At the PET-OMAD-S (machine-learned potential) level, Al at the Si position in TiGeSi (space group Fdd2) (1 in every 12 substituted) shows an energy of substitution of 0.35 eV.
At the r2SCAN+D3(BJ)-ATM level, Cl substituting for S (next to 3 Zr) in ZrMoS4 (space group P-6m2) (under -1.6% of biaxial strain in the (0001) plane, 1 in 16) shows an energy of substitution of -0.87 eV.
According to PBEsol, Ag at the Au position in AuScSi (space group P$\bar{6}$m2) (1 in every 8 substituted) has an energy of substitution of 0.92 eV.
At the MACE-MPA-0 (machine-learned potential) level, Sb at the Ge position (site 1 of 2) in ordered Sn$_{0.5}$Ge$_{0.5}$Te (space group R3m) (1 in every 8 substituted) shows an energy of substitution of 0.14 eV.
At the r2SCAN+rVV10 level, Ag substituting for Mg in MgIn2Se4 (space group R-3m) (1 in 4) (remark: doubtful: it includes the strain energy of another functional's geometry) shows an energy of substitution of 3.32 eV.
At the rev-vdW-DF2 level, Cl substituting for S in 2H-WS2 (space group P63/mmc) (under +2.4% of biaxial strain in the (0001) plane, 1 in 16) (remark: doubtful: it includes the strain energy of another functional's geometry) shows an energy of substitution of 1.58 eV.
According to SevenNet-l3i5 (machine-learned potential), Ge at the Al position in AlTlF$_4$ (space group I4/mcm) (1 in every 4 substituted) has an energy of substitution of 5.90 eV.
At the MACE-MPA-0+D3(BJ) (machine-learned potential) level, Mg at the Ga position (site 3 of 3) in Ga$_3$InAs$_2$Sb$_2$ (space group P3m1) (biaxial ε$_∥$ = +1.6% on (0001), doping level 1/12) shows an energy of substitution of -0.44 eV.
According to PBEsol, Zn at the Ga position in ordered Ga$_{0.4}$Al$_{0.6}$P (space group Cm) (1 in every 6 substituted) has an energy of substitution of 1.07 eV.
According to PBE, Bi at the Si position in Ni$_2$HfSi$_2$ (space group I4/mmm) (1 in every 10 substituted) (remark: doubtful: it includes the strain energy of another functional's geometry) has an energy of substitution of 3.52 eV.
According to PBEsol, Cl substituting for O (next to 1 Ta) in Ba2ScTaO6 (space group P4/mmm) (1 in 24) (remark: doubtful: it includes the strain energy of another functional's geometry) has an energy of substitution of 3.43 eV.
According to rev-vdW-DF2, Cl at the Te position in ordered CdSe$_{0.75}$Te$_{0.25}$ (space group P4/mmm) (1 in every 4 substituted) (remark: doubtful: it includes the strain energy of another functional's geometry) has an energy of substitution of -1.83 eV.
At the r2SCAN+SOC level, Ga at the Cd position in Cd$_2$SrPAs (space group P4mm) (1 in every 12 substituted) (remark: doubtful: it includes the strain energy of another functional's geometry) shows an energy of substitution of 0.68 eV.
According to PW91, Sn at the Si position in FeB-type TiSi (1 in every 16 substituted) (remark: doubtful: it includes the strain energy of another functional's geometry) has an energy of substitution of 1.96 eV.
At the PET-OMat-S (machine-learned potential) level, Mo at the Re position in ReTa (space group Cmmm) (1 in every 16 substituted) shows an energy of substitution of -0.05 eV.
At the PET-OMat-S (machine-learned potential) level, Hg at the In position in Al$_3$InAsSb$_3$ (space group R3m) (1 in every 4 substituted) shows an energy of substitution of 0.58 eV.
At the TPSS level, Pb at the In position in corundum-type In$_2$O$_3$ (space group R$\bar{3}$c) (1 in every 12 substituted) (remark: doubtful: it includes the strain energy of another functional's geometry) shows an energy of substitution of 1.85 eV.
At the PBE level, S at the B position (site 2 of 3) in MoB$_2$ (space group P6$_3$/mmc) (1 in every 32 substituted) shows an energy of substitution of 6.19 eV.
According to PET-MAD-S 1.6 (machine-learned potential), Ag at the Sr position in cubic perovskite TiSrO$_3$ (1 in every 8 substituted) has an energy of substitution of 7.22 eV.
According to vdW-DF2, Sn at the Al position in V$_3$Al$_3$N$_8$ (space group R3) (1 in every 6 substituted) (remark: doubtful: it includes the strain energy of another functional's geometry) has an energy of substitution of 4.49 eV.
According to PBEsol, Ti at the Cr position in Cr$_2$FeS$_4$ (space group I4$_1$/amd) (1 in every 8 substituted) has an energy of substitution of -1.73 eV.
According to PET-OMAD-S (machine-learned potential), Br at the S position in Bi$_2$Pt$_3$S$_2$ (space group I2$_1$3) (1 in every 8 substituted) has an energy of substitution of 0.84 eV.
According to PET-OMat-S (machine-learned potential), Mg at the Al position (site 2 of 6) in Al$_3$PAs$_2$ (space group Cm) (1 in every 18 substituted) has an energy of substitution of 0.53 eV.
At the PBE+D3(BJ) level, In at the Ti position in MoTiS$_2$Se$_2$ (space group P$\bar{6}$m2) (1 in every 4 substituted) shows an energy of substitution of 3.79 eV.
According to r2SCAN, Au at the Pt position in Zn$_2$Pt (space group Fm$\bar{3}$m) (1 in every 8 substituted) (remark: doubtful: it includes the strain energy of another functional's geometry) has an energy of substitution of 0.73 eV.
According to PBE+D3(BJ), As at the S position (site 1 of 5) in W$_2$Nb$_2$S$_5$Se$_3$ (space group P3m1) (1 in every 15 substituted) has an energy of substitution of 2.15 eV.
At the PBEsol level, Al at the Sn position in SnRbCsI$_6$ (space group F$\bar{4}$3m) (1 in every 4 substituted) shows an energy of substitution of -0.35 eV.
According to r2SCAN, Sn substituting for Ti in HfTiN2 (space group Pmmn) (1 in 8) has an energy of substitution of 6.75 eV.
At the r2SCAN level, Pb at the In position in InY$_3$N$_4$ (space group I4/mmm) (1 in every 4 substituted) shows an energy of substitution of 1.56 eV.
At the PBE level, Ge at the Si position (site 4 of 5) in NiCo$_4$Si$_{10}$ (space group C2/m) (1 in every 30 substituted) shows an energy of substitution of 0.63 eV.
According to PBE, Mg at the Ag position in Ag$_2$La (space group Imma) (1 in every 16 substituted) (remark: doubtful: it includes the strain energy of another functional's geometry) has an energy of substitution of 0.17 eV.
According to optB88-vdW, Zr at the Ti position (next to 3 Ge and 7 Si) in ordered TiGe$_{0.5}$Si$_{1.5}$ (space group C2) (1 in every 12 substituted) (remark: doubtful: it includes the strain energy of another functional's geometry) has an energy of substitution of -0.02 eV.